When RaNbO3 in Pm-3m is calculated with DFT (r2SCAN), the interband imaginary permittivity ε″ at 3 eV is 0.11 and the interband imaginary permittivity ε″ at 5 eV is 3.6.
We ran DFT (r2SCAN) on monoclinic TaNi3 and found that its g(EF) is 0.43 per eV per atom.
We ran r2SCAN+rVV10 on K3ZrS3 in C2/m and found that its hole effective mass along the a axis is 0.90 m_0 and its effective mass of holes along c* is 1.4 m_0.
We ran DFT (r2SCAN) on Mg6In5Sn in Immm and found that its reflectance at 450 nm is 82 %, its reflectance at 550 nm is 82 %, its reflectance at 633 nm is 79 % and its reflectance at 650 nm is 78 %.